Simulation summary

AgGaTe2 (R-3m) / DFT-r2SCAN / density of states N(E) averaged over approximately EF ± 0.2 eV 0.501 states/eV per atom / average Fermi velocity 6.345 10⁵ m/s / intraband plasma frequency ωp (isotropic average) 5.027 eV / ωp (basal plane) 5.107 eV / free-carrier plasma energy in the c direction 4.865 eV / product of resistivity and electron mean free path, averaged over directions 13.55 10⁻¹⁶ Ω m²
CHfNb (R3m) / PET-OMAD-S (machine-learned potential) / cell volume per atom 14.9 Å^3/atom
AuCo2La (R3m) / DFT-HSE06 (remark: doubtful: it relaxed to a cell whose proportions differ from the given one's by over 8%) / cell volume per atom 21.2 Å^3/atom
Ag2PdY3 (P4/mmm) / PBEsol+DMFT / largest lasting magnetic moment of any d shell in the paramagnetic regime 0.013 μ_B / largest instantaneous d-shell magnetic moment 0.745 μ_B / effective mass enhancement 1.002
Br2ClSi (C2/m), external pressure of 1 GPa / rVV10 / lowest zone-center optical phonon frequency (negative if imaginary) 28.34 cm-1
KLi2Sb (R-3m) / DFT-r2SCAN / E_f -0.70 eV/atom
Si3Sn (R3m), (0001) in-plane biaxial strain of +0.8% / rSCAN / computed Eg (direct) 0.528 eV
YRhIn2 (Cmcm), -0.8% biaxial strain in the (100) plane / DFT-HSE06 / lowest zone-center optical phonon frequency (negative if imaginary) 82.46 cm-1